Simulation summary

AgAl3S5 in P1, wavelength: 2090 | at 2090 nm, r²SCAN carried to HSE06's gap by Miller's rule | highest phase-matchable effective SHG coefficient at 2090 nm 4.68 pm/V | d_eff²/n³ for phase-matched SHG at 2090 nm 2.14 pm²/V² | powder SHG coefficient at 2090 nm 4.43 pm/V | largest nonlinear optical coefficient d at 2090 nm with all waves polarised in the same direction 7.24 pm/V
orthorhombic lithium aluminum disulfide in Pna21, wavelength: 2090 | at 2090 nm, r²SCAN carried to HSE06's gap by Miller's rule | highest phase-matchable effective SHG coefficient at 2090 nm 1.38 pm/V | d_eff²/n³ for phase-matched SHG at 2090 nm 0.255 pm²/V² | powder SHG coefficient at 2090 nm 1.42 pm/V | largest nonlinear optical coefficient d at 2090 nm with all waves polarised in the same direction 1.77 pm/V